DFT results

Calculations on chalcopyrite CuBSe$_2$ with PET-MAD-S 1.6+D3(BJ) (machine-learned potential) yield a volume of 16.6 Å³/atom.
Calculations on F (space group I4/m) (at 2 GPa) with r2SCAN+D3(BJ) yield a volume of 12.6 Å³/atom.